Calculated properties

At the HSE06 on r2SCAN+rVV10 geometries level, aluminum-doped ZrO2 in the polar Pca2_1 phase, Al on 12.5% of cation sites with compensating V_O on 3.12% of O sites ((001) film, -2% biaxial strain, Zr28Al4O62 SQS cell, homogeneous polarization switching via the tetragonal phase) (remark: not checked against measurements; the polar phase is strongly distorted; the reversed state isn't stable) shows a barrier to reach the tetragonal phase of 8.6 meV per formula unit.